According to r2SCAN+rVV10, rutile titania has a ρ_calc of 4.28 g/cm³, a decomposition energy (negative if stable) of 9 meV atom⁻¹ and a crystal binding energy relative to isolated atoms of 6.91 eV per atom. Experimentally, TiO2 (P42/mnm) has a density of 4.25 g/cm³ (rutile) and a cohesive energy of 458 kcal/mol (rutile).

According to r2SCAN+rVV10, boron subarsenide (B6As) has a ρ_calc of 3.61 g/cm³, a decomposition energy (negative if stable) of -178 meV atom⁻¹ and a crystal binding energy relative to isolated atoms of 6.05 eV per atom. Experiment gives it a density of 3.58 g/cm³ (rhombohedral).